Computed values

With rVV10, we obtain for tetragonal ZnSc2Hf (P4/mmm) a volume of 21.0 Å³/atom. With HSE06, we obtain for hexagonal CoPd5 (P-62m) (ε_biax = +2.25% in the (10-10) plane, all other strains zero) a computed band gap of 0.00 eV. Calculations on K2CdSiS3Te (Cm) (on the lattice of Ag2CdSiS3Te) with PET-MAD-S 1.6 (machine-learned potential) (remark: without LO-TO splitting) yield a top optical phonon of 599 cm-1. Calculations on AsSeBr (R3m) with DD-r2SCANH yield a computed smallest direct gap of 1.679 eV.